crystal & space group & method & result \\
\hline
Ca3Ga2Sn2 & C2/m & r2SCAN & interband part of Im ε(ω) at a photon energy of 0.5 eV 14; interband part of Im ε(ω) at a photon energy of 0.75 eV 14; interband part of Im ε(ω) at a photon energy of 1 eV 12; interband part of Im ε(ω) at a photon energy of 1.25 eV 12; interband part of Im ε(ω) at a photon energy of 1.5 eV 16; interband part of Im ε(ω) at a photon energy of 2 eV 16 \\
O$_{6}$SbYYb$_{2}$ & P2$_{1}$/c & r2SCAN & interband part of Im ε(ω) at a photon energy of 3 eV 0.58; interband part of Im ε(ω) at a photon energy of 5 eV 0.96 \\
In$_{2}$Sn$_{3}$Sr & C2/c & r2SCAN & interband part of Im ε(ω) at a photon energy of 3 eV 11; interband part of Im ε(ω) at a photon energy of 5 eV 3.3 \\
La2Ni3PdP4 & P-4m2 & r2SCAN & interband part of Im ε(ω) at a photon energy of 0.5 eV 44; interband part of Im ε(ω) at a photon energy of 0.75 eV 46; interband part of Im ε(ω) at a photon energy of 1 eV 31; interband part of Im ε(ω) at a photon energy of 1.25 eV 15; interband part of Im ε(ω) at a photon energy of 1.5 eV 18; interband part of Im ε(ω) at a photon energy of 2 eV 15 \\
MgNi$_{6}$Sn$_{6}$ & P6/mmm & r2SCAN & interband part of Im ε(ω) at a photon energy of 3 eV 15; interband part of Im ε(ω) at a photon energy of 5 eV 11 \\
CaCu$_{2}$Ni & R-3m & r2SCAN & interband part of Im ε(ω) at a photon energy of 0.5 eV 22; interband part of Im ε(ω) at a photon energy of 0.75 eV 12; interband part of Im ε(ω) at a photon energy of 1 eV 13; interband part of Im ε(ω) at a photon energy of 1.25 eV 16; interband part of Im ε(ω) at a photon energy of 1.5 eV 16; interband part of Im ε(ω) at a photon energy of 2 eV 14 \\
Ni$_{2}$PdRh & Pmmm & r2SCAN & interband part of Im ε(ω) at a photon energy of 3 eV 12; interband part of Im ε(ω) at a photon energy of 5 eV 4.6 \\
CaP$_{2}$U & R-3m & r2SCAN & interband part of Im ε(ω) at a photon energy of 3 eV 12; interband part of Im ε(ω) at a photon energy of 5 eV 5.4 \\
americium & P6$_{3}$/mmc & r2SCAN & interband part of Im ε(ω) at a photon energy of 0.5 eV 52; interband part of Im ε(ω) at a photon energy of 0.75 eV 43; interband part of Im ε(ω) at a photon energy of 1 eV 35; interband part of Im ε(ω) at a photon energy of 1.25 eV 32; interband part of Im ε(ω) at a photon energy of 1.5 eV 25; interband part of Im ε(ω) at a photon energy of 2 eV 20 \\
AlGaPt$_{4}$Y$_{2}$ & P-3m1 & r2SCAN & interband part of Im ε(ω) at a photon energy of 3 eV 9.0; interband part of Im ε(ω) at a photon energy of 5 eV 6.8 \\
LaHfPd2 & R-3m & r2SCAN & interband part of Im ε(ω) at a photon energy of 0.5 eV 48; interband part of Im ε(ω) at a photon energy of 0.75 eV 45; interband part of Im ε(ω) at a photon energy of 1 eV 28; interband part of Im ε(ω) at a photon energy of 1.25 eV 23; interband part of Im ε(ω) at a photon energy of 1.5 eV 26; interband part of Im ε(ω) at a photon energy of 2 eV 17 \\
CNb$_{10}$Si$_{6}$ & P-31m & r2SCAN & interband part of Im ε(ω) at a photon energy of 3 eV 16; interband part of Im ε(ω) at a photon energy of 5 eV 13 \\
IrMoPt & Imm2 & r2SCAN & interband part of Im ε(ω) at a photon energy of 0.5 eV 39; interband part of Im ε(ω) at a photon energy of 0.75 eV 40; interband part of Im ε(ω) at a photon energy of 1 eV 41; interband part of Im ε(ω) at a photon energy of 1.25 eV 47; interband part of Im ε(ω) at a photon energy of 1.5 eV 45; interband part of Im ε(ω) at a photon energy of 2 eV 45 \\
AlAu$_{6}$Ga$_{2}$ & C2/m & r2SCAN & interband part of Im ε(ω) at a photon energy of 0.5 eV 64; interband part of Im ε(ω) at a photon energy of 0.75 eV 62; interband part of Im ε(ω) at a photon energy of 1 eV 52; interband part of Im ε(ω) at a photon energy of 1.25 eV 42; interband part of Im ε(ω) at a photon energy of 1.5 eV 32; interband part of Im ε(ω) at a photon energy of 2 eV 17 \\
Ge$_{3}$Ir$_{2}$ & R-3c & r2SCAN & interband part of Im ε(ω) at a photon energy of 0.5 eV 40; interband part of Im ε(ω) at a photon energy of 0.75 eV 22; interband part of Im ε(ω) at a photon energy of 1 eV 15; interband part of Im ε(ω) at a photon energy of 1.25 eV 12; interband part of Im ε(ω) at a photon energy of 1.5 eV 13; interband part of Im ε(ω) at a photon energy of 2 eV 17 \\
Ag$_{3}$Al$_{2}$Y & Cmmm & r2SCAN & interband part of Im ε(ω) at a photon energy of 3 eV 14; interband part of Im ε(ω) at a photon energy of 5 eV 6.4 \\